Simulation summary

Cd₄Hg₂SeTe₅ (space group No. 156), (0001)-plane biaxial strain: -1.2% by MACE-MPA-0 (machine-learned potential) => volume 35.2 Å³/atom
Zr3TiZn8 (space group R3m), +2.25% uniaxial strain along [0001], other dimensions held by LDA => density of states within about 0.4 eV of the Fermi level 1.025 states/eV per atom
alpha-NaH₂N (space group No. 70), +3% [001] uniaxial strain by PBEsol => lowest optical phonon at the zone centre (negative if imaginary) -48.17 cm⁻¹, mean electronic relative permittivity 2.612, long-wavelength refractive index (mean over directions) 1.616
BaAg₂SnS₄ (space group No. 23), [100]–[010] shear strain: +4.5% by revPBE => hole mass (harmonic mean over directions) 0.502 m_e, energy relative to the unstrained cell 2.389 meV/atom, shear stress 0.621 GPa
Mn₂CoPdNi₄ (space group No. 47) by MACE-MPA-0 (machine-learned potential) => volume 12.1 Å³/atom
Li₈PbO₆ (space group No. 148), under uniaxial strain of +1.6% in the [0001] direction, other dimensions fixed by PBEsol (remark: doubtful) => hole mass (harmonic mean over directions) 1.531 m_e
SnMoTe₄ (space group No. 156) by rev-vdW-DF2 => volume 28.3 Å³/atom
Zr4MoN5 (space group R-3m), on the lattice of Ti4MoN5 by PBEsol (remark: doubtful) => density of states within about 0.2 eV of the Fermi level 0.319 states/eV per atom